Calculated properties

Crystal; Case; Functional; Remark; Result
Ge dangling-bond defect of the Ge_2O≡Ge type near the interface of Al2O3 on Ge(001); 0.9 Å into the Ge from interface 1, the upper (001) face of Ge against Al2O3, total charge -1, reaction: Ge-H + H in a bond of the channel → bare Ge + H2; DFT-HSE06; "one path at one site in one model; the reactants have a lower arrangement; not checked against measurements"; "Ea,fwd 0.57 eV; reaction energy (negative = exothermic) -1.03 eV"
Si₂Ge-back-bonded Ge dangling bond near the interface of SiO2 with strain-free Si0.75Ge0.25(001); 0.9 Å into the Si0.75Ge0.25 from interface 1, total charge 0, reaction: Ge-H → bare Ge + H in a nearby bond; RPBE; "one path at one site in one model; the same calculation in HSE06 missed its lab check"; Ea,fwd 1.89 eV
Ge dangling bond back-bonded to three Ge atoms near the GeO2/Ge(001) interface; 0.9 Å into the Ge from interface 1, total charge 0, reaction: Ge-Cl + H2O → Ge-OH + HCl; DFT-HSE06; "one path at one site in one model; not checked against measurements"; Ea,fwd 0.93 eV
an O vacancy near the interface of Al2O3 on cation-terminated In0.5Ga0.5As(001); 2.0 Å into the amorphous Al2O3 from interface 1, the upper cation-terminated (001) face of In0.5Ga0.5As against Al2O3, total charge +2, reaction: H in the O vacancy + H on a nearby anion → the vacancy + H2; DFT-HSE06; "one path at one site in one model; not checked against measurements"; "Ea,fwd 1.59 eV; reverse reaction barrier 0.95 eV; reaction energy (negative = exothermic) 0.65 eV"
regular Si–O bond near the m-HfO2(001)/a-SiO2 interface; 0.6 Å into the amorphous SiO2 from interface 1, total charge 0, reaction: Si-O + a free H atom → Si• + H-O; LC-ωPBE; "one path at one site in one model; the bonds that change differ from those named; the path may cross electronic states; not checked against measurements"; "Ea,fwd 0.64 eV; reverse reaction barrier 0.22 eV"
As dangling bond backed by two Ga and one As, near the Al2O3/As-terminated GaAs(001) interface; 1.6 Å into the GaAs from interface 2, the lower As-terminated (001) face of GaAs against Al2O3, total charge 0, reaction: As• + NH3 → As-NH2 + H; r2SCAN+rVV10; "one path at one site in one model; the released atom ends up bonded, not free; an end point may not be fully relaxed; the bonds that change differ from those named; more than one step, with one saddle converged; the path dips below its start; the reactants have a lower arrangement; not checked against measurements"; Ea,fwd 0.40 eV
O vacancy near the SiO2/Si(001) interface (model 3); 5.7 Å into the amorphous SiO2 from interface 1, total charge 0, reaction: Si-Si + a free H atom → Si• + H-Si, or a bridge of H; HISS; "one path at one site in one model; not checked against measurements"; "Ea,fwd 0.05 eV; reverse reaction barrier 2.14 eV; reaction energy (negative = exothermic) -2.09 eV"
silicon dangling bond backed by one germanium, one oxygen and one silicon atom near the interface of HfO2/SiO2 on Si0.5Ge0.5(001) strained to the silicon lattice; 0.4 Å into the Si0.5Ge0.5 from interface 4, the lower (001) face of Si0.5Ge0.5 against SiO2, total charge -1, reaction: Si-H + H in a bond of the channel → bare Si + H2; DFT-HSE06; "one path at one site in one model; the bonds that change differ from those named; this method missed its lab check"; "Ea,fwd 1.50 eV; reverse reaction barrier 0.62 eV; reaction energy (negative = exothermic) 0.88 eV"
near-interface N dangling bond back-bonded to two Ga and one Al for Si3N4 on polar Al0.25Ga0.75N faces; 1.0 Å into the Al0.25Ga0.75N from interface 2, the N face, (000-1), of Al0.25Ga0.75N against Si3N4, total charge 0, reaction: N-H → bare N + H on a nearby anion; HISS; "one path at one site in one model; the bonds that change differ from those named; not checked against measurements"; "Ea,fwd 0.86 eV; reverse reaction barrier 1.25 eV; reaction energy (negative = exothermic) -0.39 eV"
•Si≡C_3 centre near the polar-face 4H-SiC/SiO2 interface; 0.8 Å into the 4H-SiC from interface 1, the Si face, (0001), of 4H-SiC against SiO2, total charge 0, reaction: Si-F + H2O → Si-OH + HF; DFT-HSE06; "one path at one site in one model; the bonds that change differ from those named; not checked against measurements"; "Ea,fwd 2.67 eV; reverse reaction barrier 2.27 eV; reaction energy (negative = exothermic) 0.39 eV"
a regular Si-Si bond near the interface of SiO2 on relaxed Si0.5Ge0.5(001); 0.7 Å into the Si0.5Ge0.5 from interface 2, total charge 0, reaction: Si-Si + H2 → Si-H + H-Si; r2SCAN+rVV10; "one path at one site in one model; not checked against measurements"; "Ea,fwd 1.98 eV; reverse reaction barrier 1.07 eV; reaction energy (negative = exothermic) 0.91 eV"
O dangling bond (backed by one Al and one H) near the interface of amorphous Al2O3 on monolayer WSe2; 0.9 Å into the amorphous Al2O3 from interface 2, total charge 0, reaction: O-H + H′2 → O-H′ + HH′; RPBE; "one path at one site in one model; an end point may not be fully relaxed; not checked against measurements"; "Ea,fwd 1.56 eV; reverse reaction barrier 1.55 eV; reaction energy (negative = exothermic) 0.00 eV"
Ga3≡N• dangling bond near the SiO2/polar Al0.25Ga0.75N interfaces; 1.0 Å into the Al0.25Ga0.75N from interface 2, the N face, (000-1), of Al0.25Ga0.75N against SiO2, total charge 0, reaction: N-H + H′2 → N-H′ + HH′; HISS; "one path at one site in one model; not checked against measurements"; "Ea,fwd 3.64 eV; reverse reaction barrier 3.64 eV; reaction energy (negative = exothermic) 0.00 eV"
Si dangling bond back-bonded to three Si atoms near the HfSiO4/Si(001) interface; 0.6 Å into the Si from interface 1, the upper (001) face of Si against HfSiO4, total charge +1, reaction: Si-H + H on an anion → bare Si + H2; DFT-HSE06; "one path at one site in one model; the H2 is bound to the site; the reactants have a lower arrangement; this method missed its lab check"; "Ea,fwd 0.65 eV; reaction energy (negative = exothermic) 0.50 eV"